* tetragonal ordered Si₀.₅Ge₀.₅ (I4̄m2), uniaxial [110] strain of +1%: GFN1-xTB (tight binding) calculated direct band gap 0.365 eV
* orthorhombic ordered Sn₀.₅Ge₀.₅ (Imm2), biaxial ε∥ = +1%, (001) plane: PET-OMAD-S (machine-learned potential) strain energy Es 1.245 meV atom⁻¹, mean in-plane normal stress in the tension-positive convention 0.691 GPa
* MgGeN2 (P3m1): SevenNet-l3i5 (machine-learned potential) bulk modulus 136 GPa
* rhombohedral Ba₃GdInS₆ (R3̄c): PBE+U cell parameter a 12.21 Å, length of lattice vector c 13.95 Å; vs measured: a = 12.072, c = 13.816 Å (K4CdCl6 type)
* rhombohedral InGa₆As₂Sb₅ (R3m): PBE+D3 calculated bandgap 0.00 eV
* B3PAs2 (Imm2), +2.4% biaxial strain in the (100) plane: DFT-r2SCAN (remark: without LO-TO splitting) highest phonon wavenumber at q = 0 (without LO–TO splitting) 729 cm⁻¹
* trigonal Rb₃BrI₂ (P3̄m1): WC lowest ω_opt(Γ) (< 0 if imaginary) 39.38 cm⁻¹
* monoclinic Ga₄Al₄As₇Sb (Pm), uniaxial [001] strain of -1%: PBE+D4 calculated bandgap 0.46 eV
* orthorhombic GaB₅N₄P₂ (Amm2), at p = 1 GPa: PBE+D3(BJ) (remark: doubtful: the gap is so narrow that the bands may be crossed or inverted) calculated direct band gap 0.606 eV
* GeSb₂Te₄, two-dimensional structure: DFT (LDA) ionization energy 4.99 eV
* PX-phase PbTiO₃, +2% [001] uniaxial strain, lateral dimensions fixed: PET-MAD-S 1.6 (machine-learned potential) strain energy Es 3.520 meV atom⁻¹, σ_uniaxial (tensile > 0) 3.739 GPa
* trigonal In₃GaAl₂N₆ (P3m1), biaxial ε∥ = -2.4%, (112̄0) plane: DFT-PBEsol ε⊥ (normal to the (112̄0) plane) 2.180 %